- amorphous ternary oxide containing gallium and zinc in a mole ratio of 2 to 1, O atom (bonded to 3 Ga; 3.46 Å from the defect) at an O vacancy holding two H (charge +2; as one H on metal and a hydroxyl; the missing O was bonded to 2 Ga and 2 Zn; nearest metals Ga at 1.7 Å, Ga at 2.3 Å, Zn at 2.4 Å, Zn at 2.5 Å and Ga at 3.5 Å): r²SCAN (remark: such values missed their lab check; a learned potential made the glass) electric quadrupole coupling constant C_Q of the O-17 nucleus 6.41 MHz, asymmetry ηQ of the quadrupole coupling tensor 0.36
- amorphous multicomponent oxide with In, Ga and Zn cations in a mole ratio of 3:1:1, O atom (neighbours Zn at 1.85 Å (which has 4 O), Zn at 1.95 Å (4 O), In at 2.15 Å (5 O); 2.55 Å from the defect) at interstitial H (charge -1; as H on metal; nearest metals Zn at 1.6 Å, In at 1.9 Å, In at 2.3 Å, Zn at 3.0 Å and Zn at 3.5 Å): r²SCAN (remark: such values missed their lab check; a learned potential made the glass; usually not the lowest form at this charge) electric quadrupole coupling constant C_Q of the O-17 nucleus 4.68 MHz, asymmetry ηQ of the quadrupole coupling tensor 0.34
- amorphous multicomponent oxide with In, Ga and Zn cations in a mole ratio of 3:2:1, O atom (bonded to 3 In and 1 Zn at 2.04 to 2.26 Å), pristine structure from quench run 6: r2SCAN with semicore states (remark: such values missed their lab check; a learned potential made the glass; the sign means little, as η is near 1) electric quadrupole coupling constant C_Q of the O-17 nucleus 1.91 MHz
- amorphous multicomponent oxide with In, Ga and Zn cations in a mole ratio of 2:3:1, O atom (bonded to 2 In and 1 Ga; 3.17 Å from the defect) at an O vacancy (charge 0; the missing O was bonded to 1 In, 2 Ga and 1 Zn; nearest metals In at 1.6 Å, Ga at 1.7 Å, Ga at 2.3 Å, Zn at 2.8 Å and Ga at 3.4 Å): LAK on r2SCAN geometries (remark: such values missed their lab check; a learned potential made the glass; the sign means little, as η is near 1) electric quadrupole coupling constant C_Q of the O-17 nucleus -1.72 MHz
- amorphous multicomponent oxide with In, Ga and Zn cations in a mole ratio of 2:1:3, O atom (bonded to 2 In, 1 Ga and 1 Zn; 2.77 Å from the defect) at an O vacancy holding one H (charge -1; as H on metal; the missing O was bonded to 2 In and 1 Ga; nearest metals In at 1.9 Å, Ga at 1.9 Å, In at 2.4 Å, Zn at 2.6 Å and Zn at 3.3 Å): LAK on r2SCAN geometries (remark: such values missed their lab check; a learned potential made the glass; it may ionize in a larger cell; metals trap two of the electrons, and in HSE06 such forms are almost never as stable as charge +1) electric quadrupole coupling constant C_Q of the O-17 nucleus -2.53 MHz
- amorphous ternary oxide containing indium and gallium in a mole ratio of 1 to 5, O atom (bonded to 1 In and 2 Ga; 2.48 Å from the defect) at interstitial H (charge -1; as H on metal; nearest metals Ga at 1.5 Å, Ga at 2.6 Å, Ga at 2.7 Å, In at 2.8 Å and Ga at 3.1 Å): HSE06 on r2SCAN geometries (remark: such values missed their lab check; a learned potential made the glass; usually not the lowest form at this charge; includes a lasting rearrangement of the glass; the sign means little, as η is near 1) electric quadrupole coupling constant C_Q of the O-17 nucleus 5.42 MHz
- amorphous In-Ga-Zn oxide (In:Ga:Zn = 1:3:2), O atom (of a hydroxyl; neighbours Ga at 1.88 Å (which has 5 O), Zn at 1.96 Å (4 O); H at 1.002 Å; 1.0 Å from the defect) at interstitial H (charge +1; as a hydroxyl; nearest metals Zn at 2.3 Å, Ga at 2.3 Å, Zn at 2.8 Å, Ga at 2.9 Å and Ga at 3.0 Å): r²SCAN (remark: such values missed their lab check; a learned potential made the glass; includes a lasting rearrangement of the glass; the sign means little, as η is near 1) electric quadrupole coupling constant C_Q of the O-17 nucleus 5.36 MHz, asymmetry ηQ of the quadrupole coupling tensor 0.79
- low-density amorphous InGaZnO4 (4.75 g/cm³), O atom (bonded to 1 In and 2 Ga; 2.58 Å from the defect) at an O vacancy holding two H (charge 0; as two H on metals; the missing O was bonded to 2 In, 1 Ga and 1 Zn; nearest metals In at 2.0 Å, Ga at 2.3 Å, Zn at 2.6 Å, In at 2.6 Å and Zn at 3.5 Å): LAK on r2SCAN geometries (remark: such values missed their lab check; a learned potential made the glass; includes a lasting rearrangement of the glass) electric quadrupole coupling constant C_Q of the O-17 nucleus -5.28 MHz
- amorphous multicomponent oxide with In, Ga and Zn cations in a mole ratio of 4:1:1, O atom (bonded to 1 In, 1 Ga and 1 Zn; to 2 In and 1 Ga without the defect; 2.21 Å from the defect) at an O vacancy holding one H (charge +1; as H on metal; the missing O was bonded to 2 In, 1 Ga and 1 Zn; nearest metals Ga at 1.6 Å, Zn at 2.1 Å, In at 2.4 Å, In at 2.5 Å and Ga at 3.2 Å): LAK on r2SCAN geometries (remark: such values missed their lab check; a learned potential made the glass) electric quadrupole coupling constant C_Q of the O-17 nucleus -4.54 MHz
- amorphous ternary oxide containing indium and zinc in a mole ratio of 1 to 5, O atom (bonded to 4 Zn; 3.05 Å from the defect) at an O vacancy holding one H (charge +1; as H on metal; the missing O was bonded to 4 Zn; nearest metals Zn at 1.9 Å, Zn at 1.9 Å, Zn at 2.1 Å, Zn at 2.6 Å and Zn at 3.2 Å): r²SCAN (remark: such values missed their lab check; a learned potential made the glass) electric quadrupole coupling constant C_Q of the O-17 nucleus -2.19 MHz, asymmetry ηQ of the quadrupole coupling tensor 0.74
- amorphous multicomponent oxide with In, Ga and Zn cations in a mole ratio of 3:1:2, O atom (bonded to 2 In and 2 Zn; 3.19 Å from the defect) at an O vacancy with one H 3.3 Å away (charge -1; as H on metal; the missing O was bonded to 3 In and 1 Zn; the metals nearest to the vacant site are In at 1.7 Å, In at 2.1 Å, In at 2.5 Å, In at 2.7 Å and Zn at 3.7 Å): LAK on r2SCAN geometries (remark: such values missed their lab check; a learned potential made the glass; it may ionize in a larger cell; metals trap two of the electrons, and in HSE06 such forms are almost never as stable as charge +1) electric quadrupole coupling constant C_Q of the O-17 nucleus -1.49 MHz
- amorphous ternary oxide containing indium and zinc in a mole ratio of 2 to 1, O atom (bonded to 4 In at 2.11 to 2.24 Å) (the higher in coupling of 2 such), pristine structure from quench run 7: LAK on r2SCAN geometries (remark: such values missed their lab check; a learned potential made the glass) electric quadrupole coupling constant C_Q of the O-17 nucleus 3.28 MHz
- amorphous In-Zn oxide (In:Zn = 1:3), O atom (bonded to 3 In and 1 Zn; to 3 In without the defect; 3.08 Å from the defect) at an O vacancy holding two H (charge +2; as one H on metal and a hydroxyl; the missing O was bonded to 3 In and 1 Zn; nearest metals Zn at 1.7 Å, In at 2.0 Å, In at 2.6 Å, In at 3.0 Å and In at 3.6 Å): LAK on r2SCAN geometries (remark: such values missed their lab check; a learned potential made the glass) electric quadrupole coupling constant C_Q of the O-17 nucleus 3.18 MHz
- amorphous In-Ga-Zn oxide (In:Ga:Zn = 5:1:6), O atom (bonded to 3 In and 1 Ga; 2.83 Å from the defect) at interstitial H (charge -1; as H on metal; nearest metals In at 1.8 Å, In at 1.9 Å, In at 2.8 Å, Ga at 3.1 Å and In at 3.5 Å): r²SCAN (remark: such values missed their lab check; a learned potential made the glass; usually not the lowest form at this charge; includes a lasting rearrangement of the glass) electric quadrupole coupling constant C_Q of the O-17 nucleus -1.61 MHz, asymmetry ηQ of the quadrupole coupling tensor 0.39
- amorphous ternary oxide containing indium and gallium in a mole ratio of 1 to 1, O atom (bonded to 2 In and 1 Ga at 1.85 to 2.17 Å), pristine structure from quench run 5: LAK on r2SCAN geometries (remark: such values missed their lab check; a learned potential made the glass) electric quadrupole coupling constant C_Q of the O-17 nucleus 5.44 MHz
- amorphous In-Ga oxide (In:Ga = 2:1), O atom (bonded to 2 In and 1 Ga; 2.45 Å from the defect) at an O vacancy holding one H (charge +1; as H on metal; the missing O was bonded to 2 In and 2 Ga; nearest metals Ga at 2.0 Å, In at 2.0 Å, In at 2.2 Å, Ga at 2.5 Å and Ga at 3.7 Å): r²SCAN (remark: such values missed their lab check; a learned potential made the glass) electric quadrupole coupling constant C_Q of the O-17 nucleus 4.57 MHz, asymmetry ηQ of the quadrupole coupling tensor 0.74